Computed values

tetragonal ordered In₀.₂₅Ga₀.₇₅P (space group P4̄m2); HSE06; calculated smallest direct gap 2.124 eV